Calculated properties

compound & symmetry & system & method & result \\
\hline
TiNbSi4 & F222 & -2.25% biaxial strain in the (001) plane, other dimensions held & DFT-PBE & N(E) within ~0.2 eV of E$_{F}$ 0.257 states/eV per atom \\
AuCuCoSn & P3m1 & - & DFT (LDA) & N(E) within ~0.2 eV of E$_{F}$ 0.621 states/eV per atom; mean Fermi velocity ⟨v$_{F}$⟩ 3.518 10⁵ m/s \\
Hf5CN4 & R-3m & -2.4% biaxial strain in the (0001) plane & WC & N(E) within ~0.2 eV of E$_{F}$ 0.272 states/eV per atom \\
MoReS2Te2 & P-6m2 & - & revPBE & N(E) within ~0.2 eV of E$_{F}$ 0.338 states/eV per atom \\